Simulation summary

Q: What does the study of a defect (r2SCAN, against HSE06's band edges, with one trapped carrier's self-interaction removed) give for H_i in V2Ti3MgSi2O16 (C2/m, #12)?
A: The ΔEf of the defect at midgap under optimal growth conditions for its formation is -0.40 eV.

Task: estimate the HSEsol result for CdLaNaTeO6 (Pc, #7).
Answer: average volume per atom 13 Å³ per atom

Q: What does the study of doping limits (r2SCAN, against HSE06's band edges) give for CuLi5Si3O9 (P21, #4)?
A: The n-type doping limit (E_CBM − EF) is 3.04 eV.

Q: What does r2SCAN meta-GGA give for RuRe2N (P-6m2, #187)?
A: The theoretical density is 16.94 g/cm³, the E_compound − E_competing phases is 70 meV atom⁻¹, the cohesive energy Ec is 6.56 eV atom⁻¹ and the D(EF) is 0.45 per eV per atom.

Task: estimate the r2SCAN meta-GGA result for Sr3Mg4ON4 (R-3m).
Answer: modulus of rigidity 73 GPa and Young modulus 177 GPa

Q: What does r2SCAN meta-GGA give for Ti6Hf6Sc12C17 (P-3m1, #164)?
A: The average volume per atom is 14 Å³ per atom.

Q: What does the study of a defect in DD-RSH-CAM (with r2SCAN's lattice and size correction) give for V_O in trigonal yttrium oxyfluoride?
A: The defect acceptor ionization energy EA − EV from DD-RSH-CAM is 7.33 eV, the DD-RSH-CAM depth of the defect's deepest level from the nearer band edge is 2.71 eV and the DD-RSH-CAM depth of the anion-vacancy donor level below the CBM is 2.47 eV.

Q: What does r2SCAN+rVV10 give for the (001) facet of ordered In0.5Ga0.5I2 (Pnna, #52)?
A: The surface energy per unit area is 0.1 J m⁻².

Task: estimate the HSE06 with spin-orbit coupling result for ordered In0.5Ga0.5As (Pca21, #29).
Answer: HSE06 direct–fundamental gap difference including SOC 0.00 eV and spin–orbit lowering of the HSE06 gap Eg 0.12 eV

Q: What does r2SCANh give for W7Sb16O48Te (P1, #1)?
A: The average volume per atom is 14 Å³ per atom.

Q: What does r2SCAN meta-GGA give for Au3Ti8N6 (R3m)?
A: The average volume per atom is 12 Å³ per atom.

Q: What does r2SCAN+rVV10 give for CrGe3Te5 (P3m1, #156)?
A: The average volume per atom is 27 Å³ per atom.

Q: What does a learned potential, on slabs that it relaxed and DFT didn't give for brookite titanium dioxide (face: (0 0 1))?
A: The area-weighted surface energy of the Wulff shape (MLIP-relaxed slabs, no DFT relaxation) is 1.16 J m⁻², the fractional contribution of the dominant facet family to the Wulff surface area, using MLFF-relaxed rather than DFT-relaxed slabs is 32 %, the flatness of the Wulff polyhedron based on surface slabs relaxed only with a machine-learned force field is 1.01, the equilibrium morphology elongation (slabs optimised with an ML potential, not with DFT) is 1.16, the equilibrium morphology sphericity (slabs optimised by ML potential, not by DFT) is 0.94 and the relative area of the {001} form in the equilibrium morphology (slabs optimised with a machine-learning force field, not by DFT) is 0.00 %.

Task: estimate the r2SCAN+rVV10 result for the (211) facet of zinc-blende mercury telluride.
Answer: surface energy per unit area 0.3 J m⁻²

Task: estimate the r2SCAN+rVV10 result for V_Te^0 in In2Mg3Te4 (P-3m1, #164).
Answer: change in total cell magnetization due to one vacancy 0.00 Bohr magnetons

Task: estimate the r2SCAN meta-GGA result for ordered CoSe0.375S1.625 (Pm, #6).
Answer: highest magnetic moment on any atom 1.13 Bohr magnetons, volume magnetization μ0M 0.26 T, magnitude of the spin polarization at the Fermi level 100 % and magnetic energy difference ΔE = E_other − EFM (lowest-energy other order) 38 meV per magnetic atom

Task: estimate the r2SCANh result for PdHg5Ag12Ge6S24 (P1, #1).
Answer: theoretical density 5.48 g/cm³

Task: estimate the r2SCAN meta-GGA result for K4Rb6Cs4Si4Te3F24 (R-3m, #166).
Answer: B0 16 GPa

Task: estimate the r2SCAN+rVV10 result for the (0001) surface of BiInS3 (P321).
Answer: surface energy per unit area 0.1 J m⁻²

Task: estimate the r2SCAN+rVV10 result for BiPbTe3 (R3m, #160).
Answer: ΔEf -0.2 eV atom⁻¹

Q: What does r2SCAN meta-GGA give for Au2Ir3Nb (P-3m1, #164)?
A: The calculated VBM–CBM gap is 0.0 eV.

Task: estimate the r2SCAN meta-GGA result for Ni7Yb3B2 (R-3m, #166).
Answer: ΔEf -0.4 eV atom⁻¹

Q: What does r2SCAN meta-GGA give for Cu47PdGe6 (P1, #1)?
A: The B0 is 151 GPa.

Task: estimate the r2SCAN meta-GGA result for V_Nb^0 in RuNbB2 (Pnma, #62).
Answer: change in total cell magnetization due to one vacancy 0.00 Bohr magnetons